First-principles data

CsHgBrICl (space group #11)
functional: SevenNet-0 (machine-learned potential)
remark: doubtful: it relaxed to a cell whose proportions differ from the given one's by over 8%
heat of formation: -1.1 eV/atom

Y3PSb2 (space group I4/mmm)
functional: r2SCAN+rVV10+SOC
remark: doubtful: it includes the strain energy of another functional's geometry
heat of formation: -1.5 eV/atom

Au2SnS2Te (space group Cmc21)
functional: DFT (PBEsol)
heat of formation: -0.1 eV/atom

La5YIn6 (space group Immm)
functional: DFT (r2SCAN)
heat of formation: -0.6 eV/atom

ordered Ta1.25Nb0.75O3 (space group #1)
functional: DFT (r2SCAN)
heat of formation: -2.7 eV/atom

FeCo5B2 (space group P21)
functional: DFT (r2SCAN)
heat of formation: -0.1 eV/atom

In8Bi4Se3S (space group #21)
functional: r2SCAN+rVV10
remark: doubtful: it includes the strain energy of another functional's geometry
heat of formation: -0.3 eV/atom

Ta4Mo2ZnGa3 (space group #38)
functional: BLYP
remark: doubtful: it includes the strain energy of another functional's geometry
heat of formation: 0.0 eV/atom

HfTa2Nb2 (space group R-3m)
functional: hybrid DFT (HSE06)
remark: doubtful: it includes the strain energy of another functional's geometry
heat of formation: 0.1 eV/atom

Nb2CSe2 (space group #164)
functional: r2SCAN+D3(BJ)
heat of formation: -0.9 eV/atom

Mo5Cr4 (space group #139)
functional: DFT (r2SCAN)
heat of formation: 0.2 eV/atom

Sc4InGa2N7 (space group #107)
functional: DFT (r2SCAN)
heat of formation: -1.3 eV/atom

Ta3Ni2 (space group #139)
functional: DFT-LDA
remark: doubtful: it includes the strain energy of another functional's geometry
heat of formation: -0.2 eV/atom

V3Se4 (space group #176)
functional: vdW-DF3-opt1
remark: doubtful: it includes the strain energy of another functional's geometry
heat of formation: -0.8 eV/atom

PbSnTe2 (space group #166)
functional: DFT (PBEsol)
heat of formation: -0.3 eV/atom

CdZn5Te6 (space group Cm)
functional: r2SCAN+D4
remark: doubtful: it includes the strain energy of another functional's geometry
heat of formation: -0.5 eV/atom

La3Rh4Ga2 (space group #12)
functional: PET-OMat-S (machine-learned potential)
heat of formation: -0.8 eV/atom

TaSe2 (space group #187)
functional: PET-OMat-S (machine-learned potential)
remark: doubtful: it includes the strain energy of another functional's geometry
heat of formation: -0.8 eV/atom

Ti6Si3N2 (space group #12)
functional: DFT (r2SCAN)
heat of formation: -1.0 eV/atom

Ca2NiCu (space group R3m)
functional: hybrid DFT (HSE06)
remark: doubtful: it includes the strain energy of another functional's geometry
heat of formation: -0.1 eV/atom

Sc5PtIn4 (space group #123)
functional: r2SCAN+SOC
heat of formation: -0.7 eV/atom

CsRbBr2F2 (space group #63)
functional: DFT (PBEsol)
heat of formation: -1.9 eV/atom

BaCoO3 (space group #63)
functional: DFT (r2SCAN)
heat of formation: -1.9 eV/atom

Ca2Pd3Si (space group #166)
functional: DFT (PBEsol)
heat of formation: -0.8 eV/atom